Simulation summary

ZnCaSbH in R-3m, No. 166, tellurium replacing antimony (TeSb), 1 in every 8 substituted / DFT (LDA) (remark: doubtful: it includes the strain energy of another functional's geometry) / substitution energy 0.07 eV
PuPt intermetallic in Cmcm, No. 63, (001) surface, slab thickness = 4.2 Å / DFT-PBEsol / density of states within about 0.2 eV of the Fermi level 4.886 states/eV per atom / spin polarisation near the Fermi level 90.61 %
TaNb6Mo2 intermetallic in C2/m, No. 12, (100) surface, slab thickness = 19.5 Å / r2SCAN+SOC (remark: doubtful: it includes the strain energy of another functional's geometry) / surface energy 2.94 J/m2
chromium manganese oxide (Cr3Mn3O8) in C2/m, No. 12 / r2SCAN+rVV10 (remark: not the ground state) / largest spin moment on one atom 4.131 μB
La3Cu2Zn intermetallic in P4/mmm, No. 123 / HISS / density of states within about 0.2 eV of the Fermi level 0.703 states/eV per atom
silver zinc zirconium selenide (Ag2ZnZrSe4) in Fmm2, No. 42 / DFT-r2SCAN / onset of strong absorption (10 per μm) 2.365 eV / reflectance at 589 nm 30.43 % / refractive index at 589 nm 3.453 / extinction coefficient at 589 nm 0.156 / refractive index at 193 nm 1.907 / extinction coefficient at 193 nm 1.329
hafnium silicide (Hf3Si2) in P4/mbm, No. 127 / DFT (LDA) / density of states within about 0.4 eV of the Fermi level 0.639 states/eV per atom
molybdenum platinum germanide (Mo12PtGe3) in Pmmm, No. 47, neutral molybdenum monovacancy (VMo) (site 3 of 5), simulation box of 32 atoms / optB88-vdW / density of states within about 0.4 eV of the Fermi level 0.689 states/eV per atom